amorphous HfO2 with 6.7 OH per nm², reaction O-H* + SiH3Cl → O-SiH3* + HCl, 1.19 nm² cell, gas at 10 Pa | transition-state theory on optB88-vdW//r2SCAN+rVV10 (remark: not checked against measurements; one patch of a glass that a learned potential made; other bonds change too) | Arrhenius activation energy for desorption of the gaseous product at 250 °C 0.30 eV | log10(k_des/s⁻¹) of the gaseous product at 250 °C 12.3
methylated amorphous SiO2 (a model of SiOCH), with 2.8 Si-CH3 and 1.4 OH per nm², carrying the product of O-H* + Ru(dmpd)2 → O-Ru(dmpd)* + Hdmpd, reaction Ru(dmpd)* + H2 → RuH* + Hdmpd, 1.45 nm² cell, gas at 10 Pa | transition-state theory on r2SCAN+rVV10 (remark: not checked against measurements; one patch of a glass that a learned potential made; the precursor's own reaction is doubtful; the slab may have a lower form) | Arrhenius activation energy for desorption of the gaseous product at 250 °C 3.46 eV | log10 of the pre-exponential factor for product desorption in s⁻¹ at 250 °C 20.9 | log10(k_des/s⁻¹) of the gaseous product at 250 °C -12.4
amorphous Si3N4 with F and NH surface densities of 4.3 and 4.3 nm⁻², respectively, reaction N-H* + Hf(NEtMe)4 → N-Hf(NEtMe)3* + HNEtMe (Hf(NEtMe)4 = tetrakis(ethylmethylamido)hafnium), 1.16 nm² cell, gas at 10 Pa | transition-state theory on HSE06-D3(BJ)//r2SCAN+rVV10 (remark: not checked against measurements; its edge-sharing tetrahedra may be unusually reactive; one patch of a glass that a learned potential made; the slab has a lower form; with estimated vibrations) | Arrhenius activation energy for desorption of the gaseous product at 250 °C 0.39 eV | log10(k_des/s⁻¹) of the gaseous product at 250 °C 9.7
wurtzite CoO(0001) with 5.7 bridging OH per nm² (a model of cobalt's native oxide), reaction C3H9OSi* + H* → C3H10OSi at a full inhibitor layer of (dimethylamino)trimethylsilane (bound by SiMe3(NMe2) + H* → SiC3H9* + C2H7N; 2.8 per nm²), 1.40 nm² cell | transition-state theory on r2SCAN+rVV10 (remark: this method missed its lab check on layers' densities and losses) | Arrhenius activation energy for desorption of the gaseous product at 250 °C 1.13 eV | log10 of the pre-exponential factor for product desorption in s⁻¹ at 250 °C 17.7 | log10(k_des/s⁻¹) of the gaseous product at 250 °C 6.8